LAK on r2SCAN geometries run on am-InGaZnO4, Zn atom (with a share of the trapped electrons; neighbours O at 1.87 and 2.07 Å; H at 2.20 Å; nearest metal Ga at 2.32 Å; 1.87 Å from the defect) at an O vacancy holding one H (charge -1; as H on metal; the missing O was bonded to 1 Ga and 2 Zn; nearest metals Zn at 1.9 Å, Ga at 2.0 Å, Zn at 2.1 Å, Ga at 2.6 Å and Zn at 2.9 Å) (remark: such values missed their lab check; a learned potential made the glass; metals trap two of the electrons, and in HSE06 such forms are almost never as stable as charge +1; includes a lasting rearrangement of the glass; the sign means little, as η is near 1) finished: ⁶⁷Zn NMR quadrupolar coupling parameter C_Q = -44.4 MHz, quadrupolar asymmetry parameter ηQ = 0.98